First-principles data

We ran r2SCAN+rVV10 on a surface O atom (bonded to O and 3 La; 2.3 Å below the adsorbate-free surface's top heavy atom; one of 2 alike) beside reacted H2O2 (split into 2 × OH (on La)) on pristine (0001) facet of hexagonal-phase La2O3 (coverage 0.83 per nm²) (remark: other products may be lower) and found that its d_O-O is 1.46 angstrom, its O-La bond length (min) is 2.50 angstrom and its maximum O–La bond length is 2.61 angstrom.
When the O_i–O_i complex in bixbyite indium oxide in Ia-3 (charge -2, C1 symmetry) is calculated with r2SCAN meta-GGA, the minimum O–O distance at the defect (80-site cell, 1 k-point) is 1.497 angstrom, the average O–In bond length over 4 neighbors, defect's O closest to In, 80-site supercell, single k-point is 2.145 angstrom and the net μ_spin is 0 Bohr magnetons.
When an O atom (in O2; bonded to O, and to C of the surface) of reacted O2 (turned into CH3O2 (with CH3 from the slab, on Si)) on amorphous SiO2 terminated with 2.1 OSiMe3 and 2.1 OH per nm² (coverage 0.69 per nm²) is calculated with r2SCAN+rVV10 (remark: one small patch, and a learned potential made the glass; the surface is metastable, as it has a lower form; other products may be lower), the d_O-O is 1.48 angstrom, the O(adsorbate)-C(surface) bond distance is 1.41 angstrom and the z coordinate relative to the highest non-hydrogen atom of the slab without adsorbate is -1.4 angstrom.